Computed values

When H interstitial in an Ru(0001)/amorphous HfO2/Ru(0001) stack (interface 1, 7.5 Å from the electrode's outermost plane, within the amorphous HfO2, 10.5×10¹³ per cm²) is calculated with LAK (remark: one site in one model), the charge state at the electrode Fermi level is 1 e, the number of electrons donated to the metal gate by the defect, Bader partitioning is 0.42 and the atoms-in-molecules (AIM) net charge on the hydrogen atom is 0.63 e.